r2SCAN predicts that Al2Au7Cd (#139) has a compression modulus of 122 GPa. r2SCAN gives a (102) slab of CuPt2 (#62) a vacuum work function of 5.27 eV. r2SCAN predicts that CaPd2As2 (I4/mmm) has a heat of formation of -0.80 eV/atom. r2SCAN predicts that a (0001) slab of C5Ga3Zr3 (#194) has a surface energy γ of 0.82 J/m2. r2SCAN predicts that ZnInAlTe4 (I-4) has an average volume per atom of 32.9 A^3/atom. r2SCAN+rVV10 gives Mg5Rh3 (#139) an average volume per atom of 15.8 A^3/atom. r2SCAN gives a (102) slab of NiOs (#123) (spin polarization neglected) a surface energy γ of 2.70 J/m2. r2SCAN+rVV10 gives Al3NiSi2Tm3 (#189) a heat of formation of -0.80 eV/atom. r2SCAN+rVV10 predicts that Cl5Cs2In (#123) has a compression modulus of 15 GPa. r2SCAN+rVV10 gives Mg2NiZn3 (#166) (remark: 69% if the elements aren't told apart) a fractional area of the dominant set of symmetry-equivalent faces on the Wulff polyhedron of 33 %. r2SCANh gives MgSn7Nb8O28 (C2) a heat of formation of -2.33 eV/atom. r2SCAN+rVV10 predicts that CdIn4Bi4S (R3m) has a crystallographic density D_x of 6.77 g cm⁻³, an energy above the convex hull of competing phases of 54 meV per atom, an E_coh of 2.65 eV/atom and a total DOS at the Fermi energy of 0.03 per eV per atom. r2SCAN+rVV10 gives MgO9Sr2Zr3 (#123) a heat of formation of -3.32 eV/atom. r2SCAN predicts that AsInTeZn (#160) has a net magnetic moment μ of 0.00 μ_B/atom. r2SCAN+rVV10 gives Al8CaCu4 (#139) a crystallographic density D_x of 4.34 g cm⁻³, an energy above the convex hull of competing phases of -7 meV per atom, an E_coh of 4.03 eV/atom and a total DOS at the Fermi energy of 0.20 per eV per atom. HSE06 gives ordered Ga2Sn0.25Si1.75O7 (#1) a calculated E_g^SOC of 5.05 eV.